Simulation summary

crystal  space group  theory  remark  result
Ga2Ag6Ca  No. 123  PBEsol  doubtful: the k-mesh, or the interpolation on it, may be too coarse  density of states N(E) averaged over approximately EF ± 0.2 eV 0.288 states/eV per atom
NbScSr2O6  No. 124  SevenNet-l3i5 (machine-learned potential)  -  max. Γ phonon freq. (computed cell) 784.9 cm-1; ΔE relative to the I4/m configuration 19.83 meV per atom